Computed values

Q: What does DFT (LDA) give for CsRbCdFeH6 [P3m1] (remark: doubtful: it includes the strain energy of another functional's geometry)?
A: The formation energy is -0.28 eV per atom.